DFT results

| compound | case | functional | remark | result |
|---|---|---|---|---|
| gaseous GaMe(OMe)2 | name: dimethoxo(methyl)gallium | ωB97M-V without VV10//ωB97X-D3(BJ) | - | dipole moment 1.94 D |
| clean (0001) surface of ruthenium | reaction HfCl4 → HfCl3* + Cl* at a full inhibitor layer of iodoethane (bound by EtI → C2H4* + I* + ½ H2; 2.5 per nm²), less one molecule per cell,, 1.57 nm² cell | rev-vdW-DF2//r²SCAN+rVV10 | not checked against measurements | reaction energy (from the separated reactants to the adsorbed products) -2.23 eV |
| bare (100) face of TiN | bis(cyclopentadienyl)ruthenium adsorbed on a full inhibitor layer of pyridine (bound by pyridine → C5H4N* + ½ H2; 4.5 per nm²), 1.78 nm² cell | transition-state theory on rev-vdW-DF2//r²SCAN+rVV10 | not checked against measurements; with estimated vibrations | Arrhenius activation energy of molecular desorption (250 °C) 0.42 eV; log10 of the rate constant of molecular desorption in s⁻¹ (150 °C) 11.2; log10 of the rate constant of molecular desorption in s⁻¹ (250 °C) 12.2; log10 of the rate constant of molecular desorption in s⁻¹ (350 °C) 12.9 |
| Cu2O(100) with 5.6 bridging OH/nm² (model of native copper oxide) | aniline adsorbed, 1.43 nm² cell | transition-state theory on HSE06-D3(BJ)//r²SCAN+rVV10 | not checked against measurements | Arrhenius activation energy of molecular desorption (250 °C) 0.86 eV; log10 of the rate constant of molecular desorption in s⁻¹ (150 °C) 7.2; log10 of the rate constant of molecular desorption in s⁻¹ (250 °C) 9.1; log10 of the rate constant of molecular desorption in s⁻¹ (350 °C) 10.5; log10 of the rate constant of molecular desorption in s⁻¹ (450 °C) 11.4 |
| bimolecular gas-phase O-transfer step from MoO2Br2 + CO to MoOBr2 + CO2 | - | ωB97M-V//ωB97X-D3(BJ) | - | Eckart tunneling factor at the highest transition state (100 °C, singlet path) 1.2; Eckart tunneling factor at the highest transition state (200 °C, singlet path) 1.1; Eckart tunneling factor at the highest transition state (300 °C, singlet path) 1.1; Eckart tunneling factor at the highest transition state (400 °C, singlet path) 1.1 |
| bare Mo(110) | C atom (bonded to 2 H, N and C; one of 3 alike) of intact adsorbed NEt3, coverage 0.89 per nm² | RPBE ΔSCF on r²SCAN+rVV10 geometries | not checked against measurements | core-level C 1s binding-energy shift (relative to C bonded to 2 H, N and C in gaseous NEt3, after adding the adsorbate-free surface's work function) -0.76 eV |
| CuH⁺ + CuH⁻ pair formation from an isolated [CuH]2 molecule under electron impact | - | CCSD(T)//ωB97X-D3(BJ) | not checked against measurements | thermochemical threshold energy at 0 K 10.46 eV |
| TiCl4 adsorbed on Si0.5Ge0.5(100), with OH on each dimer's Si and H on its Ge, on alternate sides of the row | coverage 0.82 per nm², intact | ωB97M-V//r²SCAN+rVV10 | not checked against measurements; one random arrangement of the alloy | adsorption energy (negative if bound) -0.96 eV |